DFT results

r2SCAN predicts that Y₂ZnO₂ (space group I4/mmm, no. 139) has a formation energy of -2.57 eV per atom.
r2SCAN+rVV10 predicts that NaCuAl₂Te₄ (space group C2, no. 5) has a formation energy of -0.56 eV per atom.
r2SCAN+rVV10 predicts that GaSbO₄ (gallium antimonate) (space group P4̄2₁m, no. 113) has a formation energy of -1.87 eV per atom.
HSE06 gives LaAgO₂ (space group R3̄m, no. 166) a formation energy of -2.27 eV per atom.